DFT results

| Crystal | Symmetry | experiment | Theory | Refractive index | Birefringence |
|---|---|---|---|---|---|
| LiClO₄ | Pna2₁ | - | r²SCAN, of the electrons alone, at long wavelengths | 1.512 | 0.003 |
| BiSbS₂I₂ | Pmn2₁ | - | r²SCAN, of the electrons alone, at long wavelengths | 2.838 | 0.855 |
| InF3 | Pm-3m | InF3 (R-3c): refractive index = 1.453 (at 589 nm, only one index listed) | r²SCAN, of the electrons alone, at long wavelengths | 1.422 | 0.000 |
| zircon-type ScVO4 | I41/amd | - | PBEsol, of the electrons alone | 2.258 | 0.205 |
| MgAs2O6 | P-31m | - | r²SCAN, of the electrons alone | 1.857 | 0.204 |
| SrCa2PN | Cc | - | r²SCAN, of the electrons alone, at long wavelengths | 2.581 | 0.045 |
| K₂TaNbO₆ (potassium tantalum niobium oxide) | R3m | KTa0.5Nb0.5O3 (alloy): refractive index = 2.275 (film, at 488 nm) | r²SCAN, of the electrons alone, at long wavelengths | 2.218 | 0.051 |
| LiSnBr3 | R3c | - | PBEsol, of the electrons alone, at long wavelengths | 2.227 | 0.031 |
| KB₅C | P4mm | - | r²SCAN, of the electrons alone, at long wavelengths | 2.391 | 0.045 |
| SmBiB₂O₆ | P1̄ | - | r²SCAN, of the electrons alone, at long wavelengths | 2.003 | 0.024 |
| Sr₃LuAlO₆ (strontium lutetium aluminum oxide) | R3̄c | - | r²SCAN, of the electrons alone, at long wavelengths | 1.911 | 0.079 |
| LuAgS2 | I41md | - | r²SCAN, of the electrons alone | 2.641 | 0.132 |